perovskite SrTiO3:Zr (1 Zr_Ti per 4 f.u.), (001)-oriented film under +2% biaxial strain, space group P1 by LDA (remark: not checked against measurements; for one orientation of the dopants) => strain energy relative to the stress-free cell 50.5 meV per formula unit, mean in-plane stress (positive if tensile) 4.9 GPa
gas-phase dissociation V(iPr)Cl3⁺ (rearranged) → V(iPr)Cl2 + Cl⁺ by ωB97M-V//ωB97X-D3(BJ) (remark: not checked against measurements) => dissociation energy at 0 K 8.11 eV
Si(100)-(2×1), with one F on each dimer atom, etch step (*Si)2GeF2 + HF(g) → (*Si)GeF3 + *SiH (HF breaking the Ge-Si back bond; once the site has reacted with 1 F2; Ge in place of the reacting Si atom), 1.18 nm² cell by transition-state theory on ωB97M-V//r2SCAN+rVV10 with a CCSD(T) cluster correction (remark: r2SCAN+rVV10 missed its lab check on barriers) => log10 of the rate of crossing the barrier in s⁻¹ (from the gas at 1 Torr, per free site, 25 °C) -26.9, log10 of the rate of crossing the barrier in s⁻¹ (from the gas at 1 Torr, per free site, 250 °C) -14.1, log10 of the rate of crossing the barrier in s⁻¹ (from the gas at 1 Torr, per free site, 600 °C) -7.2, log10 of the rate constant of crossing the barrier in s⁻¹ (from the adsorbed state, 25 °C) -22.4, log10 of the rate constant of crossing the barrier in s⁻¹ (from the adsorbed state, 250 °C) -7.5, log10 of the rate constant of crossing the barrier in s⁻¹ (from the adsorbed state, 600 °C) 0.4
gaseous MnF4, name: manganese tetrafluoride by ωB97X-D3(BJ) => zero-point energy 0.248 eV, lowest harmonic wavenumber 94 cm-1, highest harmonic wavenumber 819 cm-1
hydroxylated monoclinic HfO2(-111) surface (2.3 terminal OH/nm², 2.3 bridging OH/nm²), F atom (in F5W; bonded to W; F-W 1.85 Å) of the adsorbed product of the step O-H* + WF6 → O-WF5* + HF, surface coverage 0.76 nm⁻² by r2SCAN on r2SCAN+rVV10 geometries (remark: the product may have lower forms) => Bader charge of F (ground state) -0.59 e, Bader charge of F (with the core hole, counting its charge) 0.06 e, adsorbate's gain of Bader electrons with the core hole (which overstates the charge transfer) 0.34
alpha-quartz SiO2 in P3221, F on O's site next to interstitial H, charge -1, spin 1/2, about C1 symmetry, nucleus: O with 2 Si at 1.59 to 1.68 Å, 3.62 Å from the atom with the most spin by r2SCAN on HSE06 geometries (remark: this charge is never the stable one; in a test radical the isotropic part was over 25% off the all-electron value) => isotropic ¹⁷O hyperfine coupling a -14.8 MHz, axial ¹⁷O hyperfine coupling b (A∥ = a + 2b) -3.18 MHz
isolated W adatom on Cu(110) by transition-state theory on r2SCAN+rVV10 (remark: this method missed its lab check on barriers; the adatom is metastable, as it's lower once it enters or rearranges the surface; functionals disagree on its spin; the prefactor is assumed, and may be tenfold off) => rate per path of hopping in the easiest direction (25 °C) 6e+10 s⁻¹, rate per path of hopping in the easiest direction (100 °C) 1.3e+11 s⁻¹
bare bixbyite In2O3(111), top In atom (originally bonded to 5 O) carrying 3 Cl and 1 TMEDA (the surface has 3 H on its O atoms; TMEDA = tetramethylethylenediamine), 1.78 nm² cell by r2SCAN+rVV10 (remark: a state may be metastable) => Bader charge of the In atom 1.76 e, total Bader charge of the ligands -1.73 e, outward displacement of the In atom 2.50 Å, length of the In atom's shortest bond to the surface 2.14 Å, number of the In atom's remaining bonds to the surface 1
rutile GeO2 in P42/mnm, F on O's site next to a vacancy of Ge, in its lowest form at each charge by HSEsol (remark: not checked against measurements) => relaxation volume (charge -2, Fermi level at the valence band top) 5.8 Å³, relaxation volume (charge -2, Fermi level at the conduction band bottom) -10.8 Å³
O(2×1)/Mo(110) with threefold-hollow adsorption at θ_O = 0.5, Cl atom (bonded to 3 Mo of the surface) of reacted MoOCl4 (split into Cl3MoO (on Mo and O) and Cl (on Mo)), surface coverage 0.89 nm⁻² by PBEsol ΔSCF on r2SCAN+rVV10 geometries (remark: not checked against measurements; other products may be lower) => core-level Cl 2p3/2 binding-energy shift (relative to Cl bonded to Mo in gaseous MoOCl4, after adding the adsorbate-free surface's work function) -1.65 eV
gas-phase dissociative electron attachment e⁻ + Ti(NEt2)2 → Ti(NEt2) + NEt2⁻ by ωB97M-V//ωB97X-D3(BJ) (remark: not checked against measurements; a ground state's spin is unsure) => thermochemical threshold energy at 0 K 2.81 eV
CaCu5-type YCu5, structure optimized with r2SCAN by PBEsol => product ρλ of resistivity and mean free path (constant mean free path, along a) 13.3 ×10⁻¹⁶ Ω m², product ρλ of resistivity and mean free path (constant mean free path, along c) 6.17 ×10⁻¹⁶ Ω m², product ρλ of resistivity and mean free path (constant mean free path, from the conductivity's mean over directions) 9.60 ×10⁻¹⁶ Ω m²